DFT results

Compound & Case & Theory & Remark & Ru–C distance in the transition state, breaking bond [Å] & Magnitude of the TS imaginary frequency with the slab atoms held fixed [cm⁻¹] & Q$_{ads}$^TS (Bader, net) [e] & ZPE correction to E$_a$,fwd [eV] \\
\hline
reaction Ru(EtCp)2* → Ru(EtCp)* + (EtCp)* on Ru(10-15) precovered with 5.9 NH per nm² & surface cell area 1.69 nm² & rev-vdW-DF2 & the barrier may be too high, as the path starts above the reactants' lowest state; the layer rearranges into a higher form than its reference, and a lower one may exist; the search may have missed a lower arrangement of the layer & 2.83 & 120 & -0.34 & -0.02 \\